| Compound | Space group | Functional | Result |
|---|---|---|---|
| Co$_{2}$Ag$_{2}$Cu$_{3}$ | No. 107 | EAM (force field) | cell volume per atom 13 Å³ per atom |
| MnAu$_{3}$Mg | No. 11 | DFT (r2SCAN) | crystal density 13.05 g/cm^3; mean NN distance 2.762 Å; a-axis length 4.812 Å; lattice parameter b 4.783 Å; lattice constant c 7.787 Å; conventional unit cell angle β 108.0 ° |